| formula | symmetry | case | theory | remark | result |
|---|---|---|---|---|---|
| a-InGaZnO4 | - | O atom (neighbours Ga at 1.97 Å (which has 4 O), Ga at 1.99 Å (4 O), Ga at 2.02 Å (4 O), Zn at 2.20 Å (5 O); 2.43 Å from the defect) at an O vacancy (charge +2; the missing O was bonded to 1 Ga and 2 Zn; nearest metals Zn at 1.9 Å, Ga at 2.1 Å, Zn at 2.6 Å, Zn at 2.8 Å and Zn at 3.3 Å) | HSE06 on r2SCAN geometries | such values missed their lab check; a learned potential made the glass; the sign means little, as η is near 1 | ¹⁷O quadrupole coupling C_Q (eQV_zz/h) -3.23 MHz; asymmetry parameter of the nuclear quadrupole interaction 0.96 |
| oxygen vacancy near the a-Al2O3/a-SiO2 interface | - | 4.4 Å into the amorphous Al2O3 from interface 1, at a site bonded to 3 Al | DFT (r2SCAN) | one site in one model; a metastable level in HSE06; includes a wider rearrangement of the stack; not converged with the cell's size; a lower structure may be missing; the same calculation in HSE06 missed its lab check | thermodynamic transition level ε(+2/+1) relative to the valence band maximum of amorphous Al2O3 2.89 eV |
| gas-phase dissociative ionization e⁻ + AlMe2(OH) → AlMe(OH)⁺ + CH3 + 2 e⁻ | - | - | ωB97M-V//ωB97X-D3(BJ) | not checked against measurements | thermodynamic threshold (T = 0 K) 10.07 eV |
| amorphous In-Zn oxide (In:Zn = 1:3) | - | O atom (bonded to 3 Zn; 2.72 Å from the defect) at interstitial H (charge +1; as a hydroxyl; nearest metals Zn at 2.3 Å, In at 2.7 Å, Zn at 2.7 Å, Zn at 2.8 Å and In at 2.8 Å) | DFT (r2SCAN) | such values missed their lab check; a learned potential made the glass | ¹⁷O quadrupole coupling C_Q (eQV_zz/h) 4.07 MHz; asymmetry parameter of the nuclear quadrupole interaction 0.79 |
| Sc2O3 (amorphous) | - | reaction Sc-O + H2O → Sc-OH + H-O of one molecule with one Sc-O bond, at one 2.04 Å bond picked as typical, with the attacked Sc bonded to 5 O, and the leaving O to 4 Sc at angles of 88°, 89° and 134° to the bond | r2SCAN+rVV10 | this method missed its lab check on reaction energies; a learned potential made the glass; other bonds change too; the search is unsure in glasses with a metal; the molecule falls apart with no barrier; the attacked bond doesn't fully break | G(products) − G(reactants) at 25 °C with each gas at 1 bar 1.17 eV; G(products) − G(reactants) at 400 °C with each gas at 1 bar 1.84 eV; G(products) − G(reactants) at 900 °C with each gas at 1 bar 2.70 eV |
| Ir(111) (clean surface) | - | C atom (in CH3N; bonded to 3 H and N) of the adsorbed product of the step NMe2* → NMe* + CH3* (earlier: NMe2 is adsorbed alone), coverage 0.98 per nm² | PBEsol ΔSCF on r2SCAN+rVV10 geometries | its lab check passed, but had no case like this; the product may have lower forms | carbon 1s electron binding energy below the Fermi level after calibration against a single experimental peak 284.98 eV |
| Sn (single atom) / free-standing 1L h-BN with divacancy | - | - | HSE06+rVV10 on r2SCAN+rVV10 geometries | not checked against measurements; leaving the opening costs more | permeation barrier across the sheet, referenced to the landing site 1.13 eV |
| the aqueous cleavage of the Ge-F bond of [GeF4-F]⁻ by water (helped by HF) | - | 3 further explicit waters, etchant at 1 mol/L, associative path | LC-ωPBE-D3(BJ)/SMD//B3LYP-D4 | this method missed its lab check | Gibbs free energy of the reactant complex relative to the separated reactants at 25 °C 31.1 kJ/mol; Gibbs free energy of the first transition state (Ge-O bond formation) relative to the separated reactants at 25 °C 38.9 kJ/mol; Gibbs free energy of the intermediate (adduct) relative to the separated reactants at 25 °C -13.5 kJ/mol; Gibbs free energy of TS2 (Ge–F bond cleavage with 4 H transfers) relative to the separated reactants at 25 °C 49.0 kJ/mol; relative free energy of the product complex (PC) at 25 °C, with the sum of the isolated reactants set to zero 32.8 kJ/mol |
| amorphous Ga-Zn oxide (Ga:Zn = 1:1) | - | H atom (neighbours Ga at 1.64 Å (which has 3 O), Zn at 1.96 Å (3 O); nearest O at 2.82 and 2.84 Å) at an O vacancy holding one H (charge 0; as H on metal; the missing O was bonded to 2 Ga and 1 Zn; nearest metals Ga at 1.8 Å, Zn at 2.0 Å, Ga at 2.9 Å, Zn at 3.0 Å and Zn at 3.1 Å) | HSE06 on r2SCAN geometries | a learned potential made the glass; this form is never the stable one in HSE06 | s-orbital spin population in the atom's PAW sphere 0.004 electrons |
| gas-phase dissociative electron attachment e⁻ + NiCl2(NCMe) → NiCl2⁻ + MeCN | - | NCMe: acetonitrile | PBE0-D3(BJ)//ωB97X-D3(BJ) | not checked against measurements | thermodynamic threshold (T = 0 K) -1.90 eV |
| CH3N(CH3)CHC(CH2)O adsorbate on Cu(111) | - | - | r2SCAN+rVV10//rev-vdW-DF2 | the same calculation in rev-vdW-DF2 missed its lab check | reaction energy of formation from gaseous CH4, H2O, NH3 and H2 5.96 eV |
| the product complex of the gas-phase reaction Al(CH3CH(CH3)O)(CH3)2 + Si(OH)(NH2)3 → Al(OSi(NH2)3)(CH3)2 + CH3CH(CH3)OH | - | singlet; second reactant: a molecular model of a silanol on nitride; surface modeled: silicon nitride | PW6B95-D3(BJ)//ωB97X-D3(BJ) | not checked against measurements | relative enthalpy at 298 K (vs. separated reactants) -145.3 kJ/mol |
| Al(CH3)Cl* → AlCl* + CH3* on Al-terminated γ-TiAl(110) | - | - | rev-vdW-DF2 | this method missed its lab check | Ea from the adsorbed reactant 0.41 eV |
| amorphous In-Ga-Zn-O (In:Ga:Zn = 4:2:3) | - | Zn atom (bonded to 4 O; 3.49 Å from the defect) at interstitial H (charge +1; as a hydroxyl; nearest metals Ga at 2.4 Å, In at 2.7 Å, Ga at 2.8 Å, In at 2.8 Å and In at 2.8 Å) | HSE06 on r2SCAN geometries | such values missed their lab check; a learned potential made the glass | C_Q(⁶⁷Zn) 24.8 MHz |
| an S vacancy near the interface of amorphous HfO2 on monolayer WS2 | - | 1.5 Å into the monolayer WS2 from interface 1, total charge 0, reaction: the S vacancy + H2 → 2 H on its cations | HISS | one path at one site in one model; a lower spin state wasn't relaxed; not checked against measurements | energy of the transition state with respect to the neutral site plus free H2 0.89 eV |
| clean Si(001)-2×1 with rebonded SB steps | - | reaction GeCl2(g) → GeCl2* (addition to dangling bonds; the Ge atom bridges the two sites) at two neighbouring rebonded atoms at a step's foot (bare Si and bare Si), 4.73 nm² cell | r2SCAN+rVV10 | not checked against measurements; a structure isn't fully relaxed; the steps were kept buckled, though a level form with spins is lower in some methods | product energy referenced to the separated reactants -2.45 eV |
| the gas-phase dissociative electron attachment e⁻ + TiFCl → TiF + Cl⁻ | - | - | PBE0-D3(BJ)//ωB97X-D3(BJ) | not checked against measurements | thermodynamic threshold (T = 0 K) 1.37 eV |
| antiparallel BL PtSe2 in the AbC AcB → AbC BaC sliding transition | - | under a vertical pressure of 1 GPa, sites lettered from the bottom, anions in capitals | rev-vdW-DF2 | not checked against measurements; sensitive to the choice of valence shells | formation energy of a shear domain wall within the FK model 1.064 eV/nm; line energy of a tensile domain wall in the Frenkel-Kontorova model 1.771 eV/nm; tensile domain wall thickness in the FK model 3.87 nm |
| electron-induced heterolytic cleavage GaF2(NH2) → GaF(NH2)⁺ + F⁻ in the gas phase | - | - | B2GP-PLYP-D3(BJ)//ωB97X-D3(BJ) | not checked against measurements | thermodynamic threshold (T = 0 K) 9.91 eV |
| bare Ru(0001) slab | - | (dimethylamino)dimethyl(octyl)silane adsorbed, 1.57 nm² cell, gas at 10 Pa | transition-state theory on rev-vdW-DF2//r2SCAN+rVV10 | this method missed its lab check on desorption; crowded by its periodic images | log10(θ) at adsorption-desorption equilibrium for the intact molecule, 250 °C, reactions ignored 0.0 |
| Mo(110) bearing 5.4 terrace Cl per nm² | - | etch step *MoOCl + *Cl → MoOCl2(g) (the Mo is an adatom, and takes Cl from the terrace), 1.12 nm² cell | r2SCAN+rVV10 | not checked against measurements | activation energy 0.34 eV; activation energy of the reverse reaction, measured from the adsorbed products 0.11 eV |
| bare, unpassivated NiSi(010) (space group No. 62, Pnma setting, b shortest) | - | O atom (bonded to C; one of 2 alike) of intact adsorbed CoCp(CO)2, coverage 0.89 per nm² | r2SCAN ΔSCF on r2SCAN+rVV10 geometries | its lab check passed, but had no case like this; the thin slab distorts; the surface is metastable, as it has a lower form; partly dissociated, with a bond stretched by over 18%; a bond of the surface opens | oxygen 1s electron binding energy below the Fermi level after calibration against a single experimental peak 531.39 eV |
| SiO2(101) surface in the α-cristobalite phase with a silanol number of 4.9 OH/nm² (single silanols) | - | etch step (*CH2)(*O)2SiF + HF(g) + NH3(g) → (*CH2)(*O)SiF2 + *OH + NH3(g) (HF breaking the Si-O back bond, with NH3 as the proton's relay; CH2 in place of one of the site's O neighbours), 1.63 nm² cell | r2SCAN+rVV10 | - | E_HOMO (slab, before reaction, vs. vacuum) -8.19 eV; lowest unoccupied level of the slab relative to the vacuum level before reaction -1.49 eV; highest occupied orbital energy ε_HOMO of the slab relative to E_vac (post-step, any volatile product removed) -7.97 eV; slab LUMO energy vs. vacuum after reaction, with any gas-phase product removed -1.47 eV |
| polar o-ZrO2 with 6.25% of the cations replaced by Y and 1.56% of the O sites left vacant as compensation | - | (001) film at -3% biaxial strain, one quasi-random Zr30Y2O63 cell, uniform polarization reversal through the tetragonal structure | DFT (LDA) | not checked against measurements | energy barrier for polarization reversal 23.5 meV per formula unit; ΔE between final and initial polarization states, E_final − E_initial, with dopants kept on their original sites 16.2 meV per formula unit; switched charge density along c divided by two (Ps) 56.3 μC/cm² |
| gas-phase reaction NbH3Cp2 → NbH2Cp2 + H | - | - | a collision-limit estimate on CCSD(T)//PBE0-D3(BJ) with Lindemann falloff | not checked against measurements | log10 of an upper bound on the rate constant in s⁻¹ at 300 °C, in 100 Pa of N2 -6.7 |
| transition state of the gas-phase protolysis CoCp2 + HI → CoCpI + CpH | - | doublet path, step 1 of 2 | ωB97X-D3(BJ) | - | magnitude of the imaginary wavenumber 886 cm-1; Σq_Hirshfeld (atoms of reactant 1) 0.37 e; net spin population (α − β) on the first reactant moiety 0.92 |
| CuAl2 | I4/mcm | B trapped at a vacancy of Cu, B next to 2 Cu and 8 Al, including the vacancy's formation, B taken from α-rhombohedral B, removed Cu referred to the pure element | r2SCAN+rVV10 on rescaled r2SCAN geometries | not checked against measurements | dissolution energy neglecting zero-point vibrations 1.58 eV |
| β-phase Si3N4 (0001) surface with areal densities of 6.0 OH/nm² and 6.0 NH/nm² | - | band of the bend of OH bonded to Si (mixed with the bend of NH bonded to two Si; motion of the slab's own bonds; 9 modes per cell), 1.5 nm² cell | DFT-PBEsol | not checked against measurements | IR intensity per cell from the dynamic dipole normal to the surface 220 km/mol |
| w-Al0.67Sc0.33N with 12.5% Ge and 4.17% compensating vacancies on the cation sublattice | - | stress-free, one quasi-random Al24Sc16Ge6N48 cell, uniform polarization reversal through the layered hexagonal structure | r2SCAN+rVV10 | not checked against measurements | energy barrier for polarization reversal 112.0 meV per formula unit; ΔE between final and initial polarization states, E_final − E_initial, with dopants kept on their original sites 0.0 meV per formula unit; switched charge density along c divided by two (Ps) 107.7 μC/cm² |
| clean AlN(10-10) | - | surface Al atom (bonded to 3 N, and to O of the adsorbate; 0.1 Å above the adsorbate-free surface's top heavy atom) beside reacted iPrOH (split into C3H7O (on Al) and H (on N)), coverage 1.08 per nm² | HSE06 ΔSCF on r2SCAN+rVV10 geometries | its lab check passed, but had no case like this; its calibration, in a metal, may not carry over; other products may be lower | BE(Al 2p3/2) relative to E_vac of the surface prior to adsorption (single-line experimental calibration) 77.78 eV |
| the reaction AlCl3F* → AlCl3* + F* on Al-terminated Al3Ti(110) | - | - | harmonic transition-state theory on optB88-vdW//rev-vdW-DF2 | the same calculation in rev-vdW-DF2 missed its lab check on barriers | log10(k1/s⁻¹), forward step, T = 200 °C 10.3; log10(k1/s⁻¹), forward step, T = 300 °C 10.7; log10(k1/s⁻¹), forward step, T = 400 °C 11.1; log10(k_rev/s⁻¹) at 300 °C, per site at unit coverages 9.8 |
| interstitial oxygen in amorphous gallium zinc oxide (Ga:Zn = 5:1) | - | at a site where it rests at charge 0 as a peroxide ion, with O bonded to Ga at 2.06 Å, Ga at 2.07 Å, and O bonded to Ga at 1.93 Å, Ga at 2.06 Å | HISS | a learned potential made the glass; not checked against measurements, and a related check on crystals missed; a single hole may be bound too weakly; one site in one model | acceptor level (0/-) below Ec 1.39 eV; double acceptor level (-/2-) below Ec 2.79 eV; acceptor level (0/-) above Ev 2.91 eV; double acceptor level (-/2-) above Ev 1.51 eV |